{"compound": "Si", "space_group": "Fd3̄m", "system": "oxygen interstitial at the 30° Shockley partial, Burgers vector 1/6⟨112⟩, line along ⟨110⟩, glide plane (111), core structure: glide set, with its core atoms paired along the line, one defect per 15.4 Å of line", "method": "dielectric-dependent r²SCAN hybrid on r²SCAN geometries", "remark": "the same calculation in r2SCAN missed its lab check; may be wrong, to judge by measurements", "defect–dislocation interaction energy at defect charge q = 0, with attraction counted as positive [eV]": 0.94}